DFT results

| crystal | space group | method | remark | total magnetic moment per atom [μB per atom] |
|---|---|---|---|---|
| Mg12Nd | I4/mmm | r2SCAN meta-GGA | 4f moments left out | 0.00 |
| NaZr2N2Cl2 | R-3m | r2SCAN meta-GGA | - | 0.00 |
| GaVP4O14 | P-1 | r2SCAN+rVV10 | - | 0.00 |
| In2Sr3O5Cl2 | P42/mnm | r2SCAN+rVV10 | - | 0.00 |
| NiMn | Pnma | r2SCAN meta-GGA | - | 0.00 |
| Al2Ca3O6 | I4/mmm | r2SCAN meta-GGA | - | 0.00 |
| Ru3Al2Ge2 | I4/mmm | r2SCAN meta-GGA | - | 0.00 |
| SnBeCuLiS4 | I-4 | r2SCAN meta-GGA | - | 0.00 |
| Y7GdSi8O28 | P1 | PBE0 | the magnetic order is undecided | 0.16 |
| Y8SrSi9 | Cmcm | DFT-LDA | - | 0.00 |
| Al2Zn2Mg2LiNaTe8 | P-4 | r2SCAN meta-GGA | - | 0.00 |
| V7LiO16 | P21/m | r2SCAN meta-GGA | the magnetic order is undecided | 0.17 |
| CaBi2O6 | P-31m | HSEsol | - | 0.00 |
| Nb2Sn2O7 | Cc | SCAN | - | 0.00 |
| NbZn4Li3Se4S4 | P-4 | r2SCAN meta-GGA | - | 0.00 |
| Ti15SrC12O6 | P-31m | r2SCAN meta-GGA | - | 0.00 |